Calculated properties

Task: estimate the DFT (r2SCAN) result for Sc₂Mg₃Cu₄ [P3̄m1, No. 164].
Answer: reflectivity for light of wavelength 450 nm 44 %, reflectivity for light of wavelength 550 nm 51 %, reflectivity for light of wavelength 633 nm 62 % and reflectivity for light of wavelength 650 nm 63 %

Q: What does hybrid DFT (HSE06) give for Ag3VSe4 [Pmn21]?
A: The calculated direct band gap is 1.28 eV and the calculated band gap with SOC is 1.02 eV.

Q: What does r2SCAN+SOC give for Y₃ScO₄Br₄ [Amm2, No. 38]?
A: The VB spin splitting is 0.00 meV and the conduction-electron spin splitting is 11 meV.

Task: estimate the DFT (r2SCAN) result for Li2CrZr2S6 [C2/m].
Answer: cell volume per atom 18.8 Å³/atom